Computed values

1. trigonal Ti6Ga2O (P-3m1): N12 mean atomic volume 14.3 Å^3/atom
2. MgHgS2 (P-4m2): PET-OMAD-S (machine-learned potential) Hill shear modulus 16.07 GPa, VRH-averaged elastic modulus E 44.08 GPa, stiffness matrix element C11 86.04 GPa, stiffness matrix element C12 38.35 GPa, stiffness matrix element C13 50.89 GPa, stiffness matrix element C33 63.27 GPa
3. monoclinic Cs2SrPb2Se4 (C2/m), -1.5% biaxial strain in (001), no Poisson relaxation: GGA-PBEsol strain energy per atom 2.683 meV atom⁻¹, average of the two in-plane principal stresses (tension taken as positive) -0.845 GPa
4. HfSc3Ta4Ga4 (I4mm), -3% uniaxial strain along [100]: r²SCAN+D3(BJ)-ATM mean atomic volume 18.6 Å^3/atom
5. L12 Au3Cu, biaxially strained by -2% in the (110) plane: HSE (remark: doubtful: the k-mesh, or the interpolation on it, may be too coarse) D(E) averaged from about 0.2 eV below to about 0.2 eV above EF 0.252 states/eV per atom, mean Fermi velocity ⟨vF⟩ 9.980 10⁵ m/s
6. monoclinic Se2I (C2/m): DFT-LDA (remark: without LO-TO splitting) highest optical phonon frequency at Γ 238 cm⁻¹
7. triclinic ZnInAlSeTe3 (P1): HSE12 (remark: without LO-TO splitting) highest optical phonon frequency at Γ 340 cm⁻¹
8. triclinic TlInH2S2 (P-1): r²SCAN+D3(BJ) average electronic part of the relative permittivity 4.907, polarization-averaged long-wavelength refractive index 2.215
9. monoclinic BaPd2Sn2 (C2/m), +1.6% [100] uniaxial strain: r²SCAN longest Pd bond length in the first coordination shell 2.996 Å, avg. transverse strain εT -0.463 %
10. Heusler YCu2In: DFT-LDA formation energy per atom -0.36 eV atom⁻¹
11. monoclinic Sn3Pb3C4Ge2 (Cm): PET-MAD-S 1.6 (machine-learned potential) Hill shear modulus 42.02 GPa, VRH-averaged elastic modulus E 106.9 GPa, frequency of the highest optical mode at Γ in the computed cell 571.8 cm⁻¹, mixing enthalpy with respect to Imm2 Pb3C2Ge and Imm2 Sn3C2Ge 1.198 meV atom⁻¹, νH 0.272, longitudinal wave velocity of the polycrystalline aggregate 4.166 km/s
12. monoclinic Ag2Ga2SeTe3 (C2): HSEsol hole effective mass (harmonic mean over directions) 0.209 m0, Hill shear modulus 19.79 GPa, VRH-averaged elastic modulus E 52.81 GPa, frequency of the highest optical mode at Γ in the computed cell 231.9 cm⁻¹, νH 0.334, longitudinal wave velocity of the polycrystalline aggregate 3.636 km/s
13. MnPtCu2 (I4/mmm), +4.5% uniaxial strain along [110]: PET-OMat-S (machine-learned potential) lowest q = 0 optical phonon frequency ν_opt (minus sign if imaginary) 137.2 cm⁻¹
14. cubic RbBaP (F-43m): RPA@r²SCAN formation energy per atom -0.76 eV atom⁻¹
15. MgGeP2 (I-42d): HISS+SOC lowest q = 0 optical phonon frequency ν_opt (minus sign if imaginary) 123.3 cm⁻¹
16. tetragonal Pb2BiNbO6 (P4/mmm): PET-OMat-S (machine-learned potential) mean atomic volume 15.8 Å^3/atom